Relaxed structures from a DFT study of gaseous Ge(MeCp)2; name: bis(methylcyclopentadienyl)germanium

They can include metastable forms and fragments. An ion may have rearranged or come apart. Learned potentials proposed many of the starting structures.

The neutral form of Ge(MeCp)2 (12 C, 1 Ge and 14 H atoms, singlet), relaxed in ωB97X-D3(BJ):
27
pbc="F F F"
Ge -0.32 -0.934 0.005
C 1.77 0.012 -0.19
C 1.818 -0.148 1.227
C 1.767 0.959 2.243
C 1.958 -1.534 1.487
C 1.994 -2.231 0.262
C 1.871 -1.287 -0.79
H 1.742 0.964 -0.722
H 2.782 1.321 2.48
H 1.188 1.818 1.87
H 1.308 0.619 3.183
H 1.974 -1.986 2.48
H 2.054 -3.313 0.14
H 1.905 -1.497 -1.86
C -1.127 0.174 -1.821
C -1.648 0.953 -0.737
C -1.188 2.324 -0.325
C -2.75 0.232 -0.202
C -2.911 -0.963 -0.93
C -1.913 -1.015 -1.929
H -0.324 0.48 -2.495
H -1.37 2.502 0.746
H -0.114 2.465 -0.517
H -1.727 3.104 -0.888
H -3.341 0.544 0.661
H -3.64 -1.747 -0.72
H -1.761 -1.814 -2.656

The cation of Ge(MeCp)2 (12 C, 1 Ge and 14 H atoms, charge +1, doublet), relaxed in ωB97X-D3(BJ):
27
pbc="F F F"
Ge 0.226 0.678 0.726
C 1.694 -0.064 2.344
C 1.849 -0.842 1.156
C 1.656 -2.323 1.024
C 2.256 0.061 0.121
C 2.371 1.372 0.682
C 2.025 1.288 2.056
H 1.357 -0.449 3.308
H 2.615 -2.832 1.206
H 0.929 -2.7 1.756
H 1.317 -2.595 0.014
H 2.461 -0.213 -0.914
H 2.655 2.276 0.142
H 1.979 2.122 2.757
C -1.475 1.354 -1.735
C -2.329 0.432 -1.006
C -3.638 0.764 -0.387
C -1.701 -0.866 -1.04
C -0.554 -0.759 -1.8
C -0.409 0.643 -2.229
H -1.689 2.412 -1.895
H -3.928 0.032 0.38
H -3.637 1.777 0.044
H -4.423 0.754 -1.166
H -2.116 -1.776 -0.603
H 0.118 -1.573 -2.079
H 0.392 1.028 -2.864

The anion of Ge(MeCp)2 (12 C, 1 Ge and 14 H atoms, charge -1, doublet), relaxed in ωB97X-D3(BJ):
27
pbc="F F F"
Ge -0.486 -0.718 1.466
C 1.695 -0.459 1.421
C 2.15 -0.86 0.09
C 2.179 -2.277 -0.404
C 2.492 0.279 -0.606
C 2.347 1.426 0.267
C 1.912 0.984 1.496
H 1.887 -1.101 2.29
H 2.93 -2.88 0.139
H 1.199 -2.763 -0.251
H 2.425 -2.32 -1.477
H 2.785 0.314 -1.66
H 2.513 2.468 -0.022
H 1.692 1.6 2.371
C -0.905 0.349 -0.342
C -2.269 0.831 -0.105
C -2.613 1.996 0.776
C -3.14 -0.009 -0.764
C -2.378 -0.991 -1.507
C -1.039 -0.753 -1.295
H -0.052 1.037 -0.382
H -3.704 2.147 0.83
H -2.232 1.832 1.8
H -2.155 2.931 0.407
H -4.232 0.05 -0.719
H -2.803 -1.804 -2.104
H -0.199 -1.308 -1.715

The neutral form of Ge(MeCp) (6 C, 1 Ge and 7 H atoms, doublet), relaxed in ωB97X-D3(BJ):
14
pbc="F F F"
Ge 2.155 0.49 0.815
C 0.19 -0.775 0.826
C -0.263 -0.279 -0.449
C -0.445 -1.11 -1.685
C -0.374 1.103 -0.346
C 0.001 1.505 0.979
C 0.223 0.322 1.752
H 0.295 -1.828 1.096
H -0.876 -0.511 -2.5
H 0.52 -1.512 -2.036
H -1.112 -1.966 -1.498
H -0.607 1.784 -1.167
H -0.039 2.519 1.38
H 0.331 0.259 2.834

The cation of Ge(MeCp) (6 C, 1 Ge and 7 H atoms, charge +1, singlet), relaxed in ωB97X-D3(BJ):
14
pbc="F F F"
Ge 1.797 0.482 0.341
C -0.22 1.131 -0.328
C -0.172 -0.296 -0.427
C -0.363 -1.113 -1.669
C 0.065 -0.794 0.895
C 0.132 0.311 1.799
C -0.045 1.504 1.041
H -0.367 1.819 -1.162
H -0.042 -0.565 -2.565
H -1.435 -1.342 -1.779
H 0.181 -2.066 -1.613
H 0.178 -1.846 1.164
H 0.312 0.252 2.873
H -0.022 2.523 1.431

The anion of Ge(MeCp) (6 C, 1 Ge and 7 H atoms, charge -1, triplet), relaxed in ωB97X-D3(BJ):
14
pbc="F F F"
Ge 2.55 0.336 1.628
C 0.054 -0.803 0.757
C -0.298 -0.291 -0.477
C -0.539 -1.071 -1.742
C -0.314 1.149 -0.371
C 0.033 1.505 0.919
C 0.341 0.298 1.667
H 0.173 -1.862 1.002
H -1.492 -0.787 -2.223
H 0.263 -0.902 -2.484
H -0.575 -2.153 -1.537
H -0.508 1.838 -1.199
H 0.123 2.521 1.311
H 0.189 0.223 2.748
